DFT results

trigonal TaNbCN (P31m, no. 157) by PET-OMAD-S (machine-learned potential) → lowest optical phonon at the zone centre (negative if imaginary) 148.3 cm⁻¹
hexagonal KLiTe2 (P63/mmc, no. 194), 6 GPa by r²SCAN → lowest optical phonon at the zone centre (negative if imaginary) -39.03 cm⁻¹
Ag3Cu3Al2 (R-3m) by MACE-MPA-0 (machine-learned potential) → lowest optical phonon at the zone centre (negative if imaginary) 45.73 cm⁻¹
Sc5Al3N8 (P3m1) by PET-MAD-S 1.6 (machine-learned potential) → lowest optical phonon at the zone centre (negative if imaginary) 120.7 cm⁻¹
orthorhombic InGaSe2 (Pmn21, no. 31) by PBEsol → lowest optical phonon at the zone centre (negative if imaginary) 40.86 cm⁻¹
zinc-blende GaAs, (001) biaxial strain, ε = -1% by SevenNet-0 (machine-learned potential) → lowest optical phonon at the zone centre (negative if imaginary) 218.7 cm⁻¹
Cu3Au-type TaIr3, +2.25% (001) biaxial strain, out-of-plane dimension fixed by vdW-DF-C09 → lowest optical phonon at the zone centre (negative if imaginary) 107.0 cm⁻¹
WMoS2Se2 (P-6m2), +0.75% uniaxial strain along [1-100] by PBE+D3(BJ) → lowest optical phonon at the zone centre (negative if imaginary) 29.11 cm⁻¹